Calculated properties

Within GGA-PBEsol, monoclinic rubidium potassium copper phosphide (RbKCuP) in P21/m is found to have an effective mass of electrons of 0.38 m_0.

tetragonal neptunium antimonide (NpSb2) in P4/nmm was studied in LDA (remark: not the ground state), where its average volume per atom equals 25.0 A^3/atom.

Within r²SCAN, triclinic lithium magnesium iodide (Li2MgI4) in P-1 is found to have an average volume per atom of 30.6 A^3/atom.

Al2B3N3As2 in R3m was studied in r2SCAN+rVV10, where its average volume per atom equals 11.0 A^3/atom.

HfPtGe in Pnma was studied in r²SCAN, where its average volume per atom equals 16.8 A^3/atom.

Within SevenNet-l3i5 (machine-learned potential), ErIrSi3 in I4mm is found to have an average volume per atom of 17.1 A^3/atom.

Within GGA-PBEsol, monoclinic Pb3Ge5Se2Te6 in Cm is found to have an average volume per atom of 27.6 A^3/atom.

rhombohedral Ga4BN4Sb in R3m was studied in r²SCAN, where its average volume per atom equals 13.4 A^3/atom.